DFT results

formula, space group, case, functional, largest paramagnetic-state d-shell local moment at long times [Bohr magnetons], largest equal-time local magnetic moment of any d shell [Bohr magnetons]
Fe₆SnGe, "P4/mmm, No. 123", cell parameters taken from Fe₆AlGe, PBEsol+DMFT, 1.671, 2.255